Calculations on a Cl atom (bonded to 3 Ru of the surface) of reacted SiH2Cl2 (split into ClHSi (on O and Ru), H (on Ru) and Cl (on Ru)) on Ru(0001)-p(2×2)-O (θ = 1/4, hcp sites) (coverage 0.99 per nm²) with PBEsol ΔSCF on r2SCAN+rVV10 geometries (remark: not checked against measurements; other products may be lower) yield a core-level Cl 2p3/2 binding-energy shift (relative to Cl bonded to Si in gaseous SiH2Cl2, after adding the adsorbate-free surface's work function) of -2.47 eV. With r2SCAN ΔSCF on r2SCAN+rVV10 geometries, we obtain for a Cl atom (in C3H7Cl2Si; bonded to Si, and to Zr of the surface; Cl-Si 2.25 Å, Cl-surface Zr 2.73 Å) of reacted Si(nPr)Cl3 (split into C3H7Cl2Si (on O and Zr) and Cl (on Zr)) on surface-hydroxylated m-ZrO<sub>2</sub>(-111) (4.5 OH_br/nm²) (coverage 0.75 per nm²) (remark: not checked against measurements; other products may be lower) a core-level Cl 2p3/2 binding-energy shift (relative to Cl bonded to Si in gaseous Si(nPr)Cl3) of -2.26 eV, an initial-state part of the Cl 2p3/2 shift (relative to Cl bonded to Si in gaseous Si(nPr)Cl3) of -0.70 eV and a final-state (screening) part of the Cl 2p3/2 shift (relative to Cl bonded to Si in gaseous Si(nPr)Cl3) of -1.56 eV.